Simulation summary

a-In-Zn-O (cation ratio In:Zn = 5:1), O atom (neighbours In at 2.12 Å (which has 4 O), In at 2.14 Å (5 O), In at 2.29 Å (6 O), In at 2.36 Å (6 O); 2.42 Å from the defect) at an O vacancy holding two H (charge 0; as two H on metals; the missing O was bonded to 3 In; nearest metals In at 2.0 Å, In at 2.1 Å, In at 2.3 Å, In at 2.8 Å and In at 3.3 Å); LAK on r2SCAN geometries (remark: such values missed their lab check; a learned potential made the glass); C_Q (e²qQ/h) of ¹⁷O: 1.92 MHz; EFG asymmetry parameter η: 0.54
amorphous InGaZnO4 (a-InGaZnO4), O atom (bonded to 1 In, 1 Ga and 2 Zn at 1.86 to 2.24 Å), defect-free, melt-quenched sample 7; HSE06 on r2SCAN geometries (remark: such values missed their lab check; a learned potential made the glass; the sign means little, as η is near 1); C_Q (e²qQ/h) of ¹⁷O: -1.20 MHz
a-In-Zn-O (cation ratio In:Zn = 1:5), O atom (bonded to 1 In and 2 Zn; 3.93 Å from the defect) at interstitial H (charge +1; as a hydroxyl; nearest metals Zn at 2.4 Å, Zn at 2.5 Å, Zn at 2.5 Å, Zn at 2.6 Å and Zn at 2.7 Å); HSE06 on r2SCAN geometries (remark: such values missed their lab check; a learned potential made the glass; includes a lasting rearrangement of the glass; the sign means little, as η is near 1); C_Q (e²qQ/h) of ¹⁷O: -3.46 MHz
a-Ga-Zn-O (cation ratio Ga:Zn = 2:1), O atom (of a hydroxyl; neighbours Ga at 1.98 Å (which has 4 O), Zn at 2.04 Å (4 O), Zn at 2.05 Å (4 O); H at 0.974 Å; 0.97 Å from the defect) at an O vacancy holding two H (charge +2; as one H on metal and a hydroxyl; the missing O was bonded to 3 Ga; nearest metals Ga at 1.6 Å, Ga at 2.0 Å, Ga at 2.3 Å, Zn at 3.1 Å and Ga at 3.2 Å); HSE06 on r2SCAN geometries (remark: such values missed their lab check; a learned potential made the glass); C_Q (e²qQ/h) of ¹⁷O: -5.94 MHz; EFG asymmetry parameter η: 0.69
amorphous In-Ga-Zn oxide (In:Ga:Zn = 2:2:1), O atom (bonded to 2 Ga and 1 Zn at 1.82 to 1.99 Å), defect-free, quenched sample 4; DFT-r2SCAN (remark: such values missed their lab check; a learned potential made the glass); C_Q (e²qQ/h) of ¹⁷O: 5.15 MHz; EFG asymmetry parameter η: 0.63
amorphous mixed oxide of indium, gallium and zinc in the atomic proportions 1:3:6, O atom (bonded to 1 Ga and 2 Zn; 3.21 Å from the defect) at an O vacancy holding one H (charge +1; as H on metal; the missing O was bonded to 1 In and 2 Zn; nearest metals Zn at 1.9 Å, In at 2.1 Å, Zn at 2.4 Å, Zn at 3.0 Å and Zn at 3.0 Å); DFT-r2SCAN (remark: such values missed their lab check; a learned potential made the glass); C_Q (e²qQ/h) of ¹⁷O: 6.07 MHz; EFG asymmetry parameter η: 0.09
amorphous In2O3 (a-In2O3), O atom (bonded to 4 In; 3.68 Å from the defect) at an O vacancy holding one H (charge +1; as H on metal; the missing O was bonded to 3 In; nearest metals In at 2.2 Å, In at 2.2 Å, In at 2.3 Å, In at 3.8 Å and In at 3.8 Å); HSE06 on r2SCAN geometries (remark: such values missed their lab check; a learned potential made the glass); C_Q (e²qQ/h) of ¹⁷O: -3.41 MHz
amorphous mixed oxide of indium, gallium and zinc in the atomic proportions 2:1:1, O atom (bonded to 1 In, 1 Ga and 1 Zn; 3.75 Å from the defect) at an O vacancy (charge +2; the missing O was bonded to 2 In and 2 Zn; nearest metals Zn at 1.8 Å, Zn at 2.1 Å, In at 2.3 Å, In at 2.7 Å and Ga at 3.3 Å); DFT-r2SCAN (remark: such values missed their lab check; a learned potential made the glass; includes a lasting rearrangement of the glass); C_Q (e²qQ/h) of ¹⁷O: 5.37 MHz; EFG asymmetry parameter η: 0.22
amorphous In-Ga-Zn oxide (In:Ga:Zn = 5:1:6), O atom (bonded to 3 In and 2 Zn; to 3 In and 1 Zn without the defect; 2.42 Å from the defect) at an O vacancy holding one H (charge +1; as H on metal; the missing O was bonded to 2 In and 2 Zn; nearest metals Zn at 2.0 Å, In at 2.3 Å, Zn at 2.4 Å, In at 2.5 Å and Zn at 2.9 Å); HSE06 on r2SCAN geometries (remark: such values missed their lab check; a learned potential made the glass); C_Q (e²qQ/h) of ¹⁷O: 1.97 MHz
amorphous In-Ga-Zn oxide (In:Ga:Zn = 3:1:1), O atom (neighbours Ga at 1.88 Å (which has 5 O), Ga at 2.06 Å (5 O), Zn at 2.16 Å (5 O), In at 2.16 Å (5 O); 3.84 Å from the defect) at interstitial H (charge -1; as H on metal; nearest metals In at 1.8 Å, In at 2.2 Å, Ga at 2.9 Å, In at 3.0 Å and Zn at 3.7 Å); DFT-r2SCAN (remark: such values missed their lab check; a learned potential made the glass; usually not the lowest form at this charge; includes a lasting rearrangement of the glass); C_Q (e²qQ/h) of ¹⁷O: 2.62 MHz; EFG asymmetry parameter η: 0.82
amorphous In-Zn oxide (In:Zn = 1:2), O atom (bonded to 4 Zn; 2.90 Å from the defect) at an O vacancy (charge 0; the missing O was bonded to 1 In and 3 Zn; nearest metals In at 1.9 Å, Zn at 2.0 Å, Zn at 2.5 Å, Zn at 2.6 Å and Zn at 3.3 Å); DFT-r2SCAN (remark: such values missed their lab check; a learned potential made the glass; the structure isn't a minimum in HSE06; includes a lasting rearrangement of the glass; the sign means little, as η is near 1); C_Q (e²qQ/h) of ¹⁷O: 2.07 MHz; EFG asymmetry parameter η: 0.92
amorphous In-Ga-Zn oxide (In:Ga:Zn = 3:1:2), O atom (bonded to 2 In and 2 Zn at 2.01 to 2.19 Å), defect-free, quenched sample 6; r2SCAN with semicore states (remark: such values missed their lab check; a learned potential made the glass); C_Q (e²qQ/h) of ¹⁷O: 2.39 MHz
amorphous In-Ga oxide (In:Ga = 3:1), O atom (bonded to 3 In and 1 Ga; to 2 In and 1 Ga without the defect; 3.61 Å from the defect) at interstitial H (charge -1; as H on metal; nearest metals In at 1.7 Å, Ga at 2.3 Å, In at 3.0 Å, Ga at 3.2 Å and Ga at 3.2 Å); DFT-r2SCAN (remark: such values missed their lab check; a learned potential made the glass; the structure isn't a minimum in HSE06; usually not the lowest form at this charge; includes a lasting rearrangement of the glass); C_Q (e²qQ/h) of ¹⁷O: -3.04 MHz; EFG asymmetry parameter η: 0.86
a-In-Ga-O (cation ratio In:Ga = 1:1), O atom (bonded to 4 In; 3.78 Å from the defect) at interstitial H (charge -1; as a hydroxyl; nearest metals Ga at 2.3 Å, In at 2.5 Å, In at 2.8 Å, In at 3.1 Å and In at 3.4 Å); DFT-r2SCAN (remark: such values missed their lab check; a learned potential made the glass; metals trap two of the electrons, and in HSE06 such forms are almost never as stable as charge +1; includes a lasting rearrangement of the glass); C_Q (e²qQ/h) of ¹⁷O: -2.21 MHz; EFG asymmetry parameter η: 0.69
amorphous mixed oxide of indium, gallium and zinc in the atomic proportions 4:2:3, O atom (bonded to 1 In, 1 Ga and 1 Zn; 2.75 Å from the defect) at interstitial H (charge -1; as H on metal; nearest metals Zn at 1.6 Å, Zn at 2.0 Å, Ga at 2.5 Å, In at 3.2 Å and In at 3.2 Å); HSE06 on r2SCAN geometries (remark: such values missed their lab check; a learned potential made the glass; usually not the lowest form at this charge); C_Q (e²qQ/h) of ¹⁷O: -2.93 MHz
a-Ga-Zn-O (cation ratio Ga:Zn = 1:2), O atom (bonded to 2 Ga and 2 Zn; 3.01 Å from the defect) at an O vacancy holding two H (charge +2; as one H on metal and a hydroxyl; the missing O was bonded to 2 Ga and 1 Zn; nearest metals Ga at 1.8 Å, Ga at 1.9 Å, Zn at 2.3 Å, Zn at 2.7 Å and Zn at 3.6 Å); LAK on r2SCAN geometries (remark: such values missed their lab check; a learned potential made the glass); C_Q (e²qQ/h) of ¹⁷O: 2.62 MHz